Calculated properties

Crystal, Symmetry, Case, Method, Remark, Result
ordered In₀.₇₅Ga₀.₂₅P, P4̄3m, -, DFT-PBE, -, cell volume per atom 25.0 Å3/atom
Ti5Nb, Cm, "(010) surface, 7.1 Å film", DFT (r2SCAN), -, density of states within about 0.2 eV of the Fermi energy 1.087 states/eV per atom
HgGeSe2, Pmn21, -, DFT-PBE, doubtful: it relaxed to a cell whose proportions differ from the given one's by over 8%, cell volume per atom 26.8 Å3/atom
Ge₂Si, C2/c, -, HSE06@PBE, -, computed band gap 0.99 eV
CuPt-ordered InAlP2, R3m, "Pb substituting for In, 1 in 7", PBE+D3, -, net spin magnetisation per cell 0.926 μ_B; highest spin magnetic moment among all atomic sites 0.267 μ_B
TaSiC₂, R3m, "(112̄0) surface, d_slab = 8.0 Å", DFT-PBEsol, -, density of states within about 0.2 eV of the Fermi energy 0.236 states/eV per atom
ordered In₀.₅Ga₀.₅S, P3m1, "ultrathin sheet, 4-layer stack", DFT (r2SCAN), -, computed E_g^dir 1.232 eV
ordered Sn₀.₅Ge₀.₅O₂, Cmmm, "(010) surface, d_slab = 13.1 Å", DFT-PBEsol, -, computed band gap 0.97 eV